1. WPd2 (Immm), +3% biaxial strain parallel to (001), zero out-of-plane strain: PET-MAD-S 1.6 (machine-learned potential) (remark: without LO-TO splitting) highest Γ-point phonon frequency 213 1/cm
2. RaSrBiAsO6 (R3): r2SCAN direction-averaged hole mass m_h (harmonic mean) 0.841 m0
3. Ba3CaSe4 (Cmmm): SCAN+rVV10 enthalpy of formation -2.29 eV atom⁻¹
4. Ba2MnZn2Sb2O2 (I4/mmm): PET-OMat-S (machine-learned potential) volume 22.3 Å^3/atom
5. HfZrNb2V4Ge4 (I4mm): r2SCAN density 8.248 g/cm³, average nearest-neighbor distance 2.615 Å, cell length a 5.150 Å, lattice constant c 14.42 Å, average nearest-neighbor distance at the 5-coordinate Nb site 2.708 Å
6. BaPbLu4O8 (Amm2), biaxially strained by +1.5% in the (001) plane: PBEsol (remark: without LO-TO splitting) highest Γ-point phonon frequency 557 1/cm
7. FeGa2Te4 (P-42m): PBEsol (remark: not the ground state) enthalpy of formation -0.11 eV atom⁻¹
8. Hf2TaNbS4Se4 (C2/m): r2SCAN+D3(BJ) density 6.730 g/cm³, average nearest-neighbor distance 2.529 Å, cell length a 12.16 Å, lattice parameter b 7.080 Å, lattice constant c 8.593 Å, conventional-cell β 134.2 deg
9. Ta4WTi (P4/mmm): PET-MAD-S 1.6 (machine-learned potential) C44 57.90 GPa, Poisson's ratio (Hill) 0.387, polycrystalline P-wave velocity 3.557 km s⁻¹, v_t (polycrystal) 1.526 km s⁻¹, Debye temperature (elastic) 197.8 K
10. AgRhSe2 (R-3m): LDA volume 18.1 Å^3/atom
11. HfVI6 (C2/m), biaxially strained by +1.5% in the (0001) plane: mBEEF maximum local spin moment 2.565 μ_B
12. ZnFeSb (P4/nmm), on the lattice of CuFeSb: HSE06 calculated E_g 0.00 eV
13. Ba4TeSe3 (R-3m): r2SCAN+D4 (remark: without LO-TO splitting) highest Γ-point phonon frequency 159 1/cm
14. TaRh2Zn (P4/mmm): HSE06 DOS near E_F (about ±0.2 eV) 0.568 states/eV per atom, average v_F 4.936 10⁵ m/s, Voigt–Reuss–Hill shear modulus 51.63 GPa, VRH-averaged elastic modulus E 142.1 GPa, C11 230.1 GPa, C12 162.8 GPa
15. Ta2V3Mn (R-3m): r2SCAN+rVV10 enthalpy of formation -0.21 eV atom⁻¹
16. PdIn2F6 (Fm-3m): PBEsol K_0 21 GPa